DFT results

| Compound | Symmetry | Functional | Result |
|---|---|---|---|
| ordered Sr<sub>0.25</sub>Ca<sub>0.75</sub>S | P4/mmm | r²SCAN | nearest neighbours (Ca–S) 2.82 Å; nearest neighbours (Sr–S) 2.90 Å |
| Ca<sub>2</sub>Rh<sub>3</sub>GaGe<sub>4</sub> | P-4m2 | r²SCAN | nearest neighbours (Rh–Ge) 2.46 Å; nearest neighbours (Ga–Ge) 2.56 Å; nearest neighbours (Ca–Ge) 3.17 Å |
| Cd<sub>2</sub>PaNpO<sub>8</sub> | Cmmm | r²SCAN | nearest neighbours (Np–O) 1.92 Å; nearest neighbours (Pa–O) 2.01 Å; nearest neighbours (Cd–O) 2.27 Å |
| Sc<sub>5</sub>InGa<sub>6</sub> | Immm | r²SCAN | nearest neighbours (Sc–Ga) 2.88 Å; nearest neighbours (Ga–Ga) 2.89 Å; nearest neighbours (Sc–In) 2.92 Å |
| BePtF<sub>6</sub> | R-3 | r²SCAN | nearest neighbours (Be–F) 1.75 Å; nearest neighbours (Pt–F) 1.95 Å |
| C<sub>32</sub>H<sub>18</sub>F<sub>20</sub>O<sub>6</sub>U | P-1 | r2SCAN+rVV10 | nearest neighbours (H–C) 1.09 Å; nearest neighbours (C–O) 1.31 Å; nearest neighbours (C–F) 1.33 Å; nearest neighbours (U–O) 1.99 Å |
| LiPbUS<sub>4</sub> | Imma | r²SCAN | nearest neighbours (Li–S) 2.55 Å; nearest neighbours (U–S) 2.55 Å; nearest neighbours (Pb–S) 2.83 Å |
| YbSc<sub>3</sub>(BO<sub>3</sub>)<sub>4</sub> | P-1 | r²SCAN | nearest neighbours (B–O) 1.37 Å; nearest neighbours (Sc–O) 2.08 Å; nearest neighbours (Yb–O) 2.23 Å |
| Sc<sub>4</sub>CoIn<sub>3</sub> | P4/mmm | r²SCAN | nearest neighbours (Sc–Co) 2.75 Å; nearest neighbours (Sc–In) 3.11 Å |
| RbInSnF6 | P312 | r²SCAN | nearest neighbours (In–F) 2.09 Å; nearest neighbours (Sn–F) 2.39 Å; nearest neighbours (Rb–F) 2.85 Å |
| Mg2Pd5Au2 | C2/m | r²SCAN | nearest neighbours (Mg–Pd) 2.70 Å; nearest neighbours (Au–Au) 2.78 Å |
| CuMnIrO<sub>6</sub> | P-1 | r2SCAN+U | nearest neighbours (Mn–O) 1.87 Å; nearest neighbours (Ir–O) 1.89 Å; nearest neighbours (Cu–O) 1.98 Å |
| TiF4 | P21/c | r2SCAN+rVV10 | nearest neighbours (Ti–F) 1.74 Å |
| La<sub>2</sub>Co<sub>5</sub>AlB<sub>2</sub> | P4/mbm | r²SCAN | nearest neighbours (Co–B) 2.12 Å; nearest neighbours (La–B) 2.73 Å; nearest neighbours (Co–Al) 2.76 Å |
| FeRh2Pt5 | Fmmm | r²SCAN | nearest neighbours (Fe–Rh) 2.72 Å; nearest neighbours (Pt–Pt) 2.73 Å; nearest neighbours (Fe–Pt) 2.74 Å |
| Rb<sub>2</sub>GdIrO<sub>6</sub> | Fm-3m | r²SCAN | nearest neighbours (Ir–O) 1.90 Å; nearest neighbours (Gd–O) 2.29 Å; nearest neighbours (Rb–O) 2.97 Å |
| Dy<sub>3</sub>Fe<sub>2</sub>Si<sub>3</sub> | Cmcm | r²SCAN | nearest neighbours (Fe–Si) 2.37 Å; nearest neighbours (Dy–Si) 2.89 Å |
| TlBaNbSe<sub>4</sub> | P2<sub>1</sub>/m | r2SCAN+rVV10 | nearest neighbours (Nb–Se) 2.39 Å; nearest neighbours (Ba–Se) 3.27 Å; nearest neighbours (Tl–Se) 3.35 Å |
| BaRh<sub>3</sub>GeB | Cmcm | r²SCAN | nearest neighbours (Rh–B) 2.02 Å; nearest neighbours (Rh–Ge) 2.47 Å; nearest neighbours (Ba–Rh) 3.00 Å |
| Y<sub>2</sub>W<sub>2</sub>O<sub>7</sub> | C2/m | r2SCAN+U | nearest neighbours (W–O) 1.98 Å; nearest neighbours (Y–O) 2.19 Å |
| BaCu<sub>2</sub>SnSeS<sub>3</sub> | P1 | r2SCAN+rVV10 | nearest neighbours (Cu–S) 2.21 Å; nearest neighbours (Cu–Se) 2.35 Å; nearest neighbours (Sn–S) 2.42 Å; nearest neighbours (Ba–S) 3.26 Å |
| Ta<sub>3</sub>PdCu | I4mm | r²SCAN | nearest neighbours (Pd–Cu) 2.69 Å; nearest neighbours (Ta–Cu) 2.71 Å; nearest neighbours (Ta–Pd) 2.76 Å; nearest neighbours (Ta–Ta) 2.81 Å |
| Na2NiHfO4 | P2/m | r2SCAN+U | nearest neighbours (Hf–O) 2.07 Å; nearest neighbours (Ni–O) 2.13 Å; nearest neighbours (Na–O) 2.33 Å |
| NaAlSeS | I2<sub>1</sub>2<sub>1</sub>2<sub>1</sub> | r²SCAN | nearest neighbours (Al–S) 2.26 Å; nearest neighbours (Al–Se) 2.39 Å; nearest neighbours (Na–S) 2.80 Å |